α-Al₂O₃(0001) hydroxylated to 15.3 bridging OH/nm², reaction O-H* + (O)2WF4* → (O)3WF3* + HF (later ligand exchange; following O-H* + WF6 → O-WF5* + HF and then O-H* + O-WF5* → (O)2WF4* + HF; the grafted W is bonded to two O and one OH of the surface), 1.37 nm² cell
functional: HSE06-D3(BJ)//r2SCAN+rVV10
remark: not checked against measurements
energy of reaction including desorption of the gaseous product: 0.82 eV
E_rxn to the separated products, at the best site found: 0.70 eV
reaction energy excluding product desorption: 0.36 eV
desorption energy of the gas-phase product: 0.46 eV

non-crystalline In-Ga oxide of metal composition In:Ga = 3:1, O atom (bonded to 3 In at 2.05 to 2.18 Å), defect-free, quenched sample 8
functional: LAK on r2SCAN geometries
remark: such values missed their lab check; a learned potential made the glass
¹⁷O QCC (C_Q): 4.93 MHz

non-crystalline In-Ga oxide of metal composition In:Ga = 1:2, Ga atom (bonded to 5 O; 3.70 Å from the defect) at an O vacancy holding two H (charge +2; as one H on metal and a hydroxyl; the missing O was bonded to 1 In and 2 Ga; nearest metals Ga at 1.9 Å, In at 2.2 Å, Ga at 2.5 Å, Ga at 2.8 Å and Ga at 3.6 Å)
functional: DFT-r2SCAN
remark: not checked against measurements; a learned potential made the glass; without the cell's charged background, about 0.2 eV higher per unit of positive charge; with the core hole its sign may differ
initial-state Ga 1s core-level binding energy shift relative to the Ga average in the defect-free film: -0.12 eV
Ga 1s BE shift (initial state only, same atom, defective minus pristine): 0.09 eV

HfZrO₄ (HZO) [Pc, No. 7], W–La defect pair (W_Hf–La_Zr), polar orthorhombic phase, Hf and Zr in alternate (001) planes, charge 0, spin 1/2, about C1 symmetry, nucleus: Zr with 7 O at 2.03 to 2.26 Å, 3.48 Å from the atom with the most spin
functional: DD-PBE0 on HSE06 geometries
remark: hardly checked against measurements for such a metal; the isotropic part is numerically unsure by about 3 MHz; the isotropic part lacks core polarization
a_iso(⁹¹Zr): -9.31 MHz

GaN(101̄0) (clean surface), surface Ga atom (bonded to 3 N, and to Cl of the adsorbate; 0.2 Å below the adsorbate-free surface's top heavy atom; one of 3 alike) beside reacted Si2Cl6 (split into Cl4Si2 (on Ga and N) and 2 × Cl (on Ga)), coverage 1.01 per nm²
functional: r2SCAN+rVV10
remark: other products may be lower
Ga-N bond length (min): 1.82 angstrom
longest Ga-N bond distance: 1.94 angstrom
Ga–Cl bond length to the adsorbate: 2.46 angstrom

In2O3 (Ia-3) with Br on 1.04% of the O sites (4.8×10²⁰ cm⁻³), periodic array of neutral dopants, at the undoped r2SCAN lattice, no spin-orbit coupling
functional: LAK on r2SCAN geometries
remark: not checked against measurements
ΔE_VBM (doped minus undoped, host cores aligned): -0.014 eV
valence-band-edge spectral weight after doping: 97 %
projection of the VBM state onto Br: 1.3 %
shift of the conduction band minimum on doping, referenced to the host atomic cores: 0.000 eV
spectral weight P_Km(k) of the conduction band edge state: 99 %
Br-projected weight of the conduction-band edge: 0.4 %

wurtzite aluminum nitride, Os at the Al position (Os_Al), net spin 2 μB at charge +3 and 1 μB at charge +2
functional: HISS
remark: such values missed their lab check
ΔE_rel at q = +3, initial geometry q = +2: 0.76 eV
electron–phonon coupling strength (Huang–Rhys factor) in charge state +3, from the geometry of charge state +2: 17
effective phonon frequency ħΩ for charge state +3 in the +3/+2 configuration coordinate diagram: 36 meV
ΔE_rel at q = +2, initial geometry q = +3: 0.77 eV
electron–phonon coupling strength (Huang–Rhys factor) in charge state +2, from the geometry of charge state +3: 17
effective phonon frequency ħΩ for charge state +2 in the +3/+2 configuration coordinate diagram: 37 meV

V2AlC [P63/mmc], MAX-phase structure, in shear on (0001) along [1-100], other stresses relaxed
functional: DFT-r2SCAN
separation of the vanadium–aluminum neighbours most extended by the load when sheared to 0% strain: 2.723 angstrom
separation of the vanadium–aluminum neighbours most extended by the load when sheared to 1.4% strain: 2.747 angstrom
separation of the vanadium–aluminum neighbours most extended by the load when sheared to 3.5% strain: 2.789 angstrom
separation of the vanadium–aluminum neighbours most extended by the load when sheared to 7% strain: 2.875 angstrom
separation of the vanadium–aluminum neighbours most extended by the load when sheared to 8.8% strain: 2.935 angstrom
separation of the vanadium–aluminum neighbours most extended by the load when sheared to 10.5% strain: 3.002 angstrom

reaction HCOOH* → HCO* + OH* on Ir(211) precovered with 1.6 hfac per nm², 1.82 nm² cell, hfac: hexafluoroacetylacetonate
functional: optB88-vdW//rev-vdW-DF2
remark: the same calculation in rev-vdW-DF2 missed its lab check on clean surfaces' barriers; the barrier may be too high, as the path starts above the reactants' lowest state; the clean surface's cell may differ in width
difference in gas-referenced transition-state energy between the covered and clean surfaces (covered − clean): 0.17 eV

CuCl₂(001) surface, reaction Cu* + 2 Cl* + 2 HNMe2(g) → Cu vacancy + Cu(NMe2)2(g) + 2 HCl(g) at a top Cu atom (originally bonded to 4 Cl), 1.67 nm² cell
functional: rev-vdW-DF2//r2SCAN+rVV10
remark: r2SCAN+rVV10 missed its lab check on which materials etch; a lower magnetic state may exist; its electronic state is in doubt
net reaction energy per atom removed: 3.66 eV

the reaction Ru(dmbd)(CO)3* → Ru(dmbd)(CO)2* + CO* on Ru(10-15) precovered with 5.9 NH per nm², 1.69 nm² cell, dmbd: 2,3-dimethylbutadiene
functional: r2SCAN+rVV10//rev-vdW-DF2
remark: the same calculation in rev-vdW-DF2 missed its lab check on clean surfaces' barriers; the barrier may be far too high, as the path may not begin at the reactant's lowest pose; the layer rearranges into a higher form than its reference, and a lower one may exist; the search may have missed a lower arrangement of the layer; the barrier may be far too high, as the top wasn't joined to the reactant; no saddle, as the path falls straight to the products
energy of the highest point on the proposed path relative to the gas-phase reactant: -2.97 eV

transition state in the aqueous cleavage of the Si-O bond of Si(CH3)2-O in the ring Si(CH3)2O(SiH2O)3 (a cluster model of a low-k organosilicate) by water, 3 further explicit waters, in pure water, direct path with no adduct; at this point: Si-O forms, Si-O breaks and 4 H transfers
functional: ωB97M-V/SMD//B3LYP-D4
Wiberg bond index of the Si–O bond to the leaving group: 0.36
central Si atomic charge (IAO): 1.64 e
IAO-derived partial atomic charge on the O being displaced: -0.99 e
forming-bond Si–O Wiberg index: 0.52

Ta(CH₃OH)(CH₃O)₄(NH₂)* dissociation into Ta(CH₃O)₄(NH₂)* + CH₃OH* on the nitrogen-terminated (101̄1) surface of ε-TaN
functional: RPBE//rev-vdW-DF2
remark: this method puts whole depositions too far uphill; a bond is so stretched that an adsorbate may be little more than its pieces
energy change of the surface reaction, each species adsorbed on its own: -0.99 eV

diamond cubic silicon [Fd3̄m, No. 227], Cl–Bi defect pair (Clᵢ–Bi_Si), net spin 1 μB at charge +1 and 0 μB at charge 0
functional: DFT-HSE06
remark: it has rearranged away from the named sites; one charge is never the lowest (negative U); the pair isn't bound at some charges; such values missed their lab check
ΔE_rel at q = +1, initial geometry q = 0: 0.13 eV
electron–phonon coupling strength (Huang–Rhys factor) in charge state +1, from the geometry of charge state 0: 14
effective phonon frequency ħΩ for charge state +1 in the +1/0 configuration coordinate diagram: 9 meV
ΔE_rel at q = 0, initial geometry q = +1: 0.13 eV
electron–phonon coupling strength (Huang–Rhys factor) in charge state 0, from the geometry of charge state +1: 14
effective phonon frequency ħΩ for charge state 0 in the +1/0 configuration coordinate diagram: 10 meV

CH₂ on Mo(110) with 1.8 preadsorbed CH₂CHCHCH₂ per nm², 1.12 nm² cell
functional: r2SCAN+rVV10//rev-vdW-DF2
remark: the same calculation in rev-vdW-DF2 missed its lab check on clean surfaces; the layer has a lower arrangement that the search missed
reaction energy of formation from gaseous CH₄ and gaseous H₂: 0.19 eV
coverage-induced change in adsorption energy from the clean surface (positive if weaker): 0.00 eV

bare Ge(100) slab with p(2×2) dimer buckling, C atom (bonded to O and 2 Co) of intact adsorbed dicobalt hexacarbonyl tert-butylacetylene, coverage 0.78 per nm²
functional: HSE06 ΔSCF on r2SCAN+rVV10 geometries
remark: not checked against measurements; partly dissociated, with a bond stretched by over 18%; less sure, as electrons probably drifted into a level that the hole pulls down
core-level C 1s binding-energy shift (relative to C bonded to O and Co in gaseous CCTBA, a mean over 6 such atoms): -1.84 eV